{"formula": "BaSr2Mn2Si4O14", "sg": "C2", "case": "(100) surface, ending in half a plane of BaMn2 over 2 O", "xc": "r2SCAN+U", "position of filled surface states above the valence band edge [eV]": 0.53, "unoccupied surface-state position below the conduction band edge [eV]": 0.74, "mean in-plane tensile surface stress [N/m]": -0.8}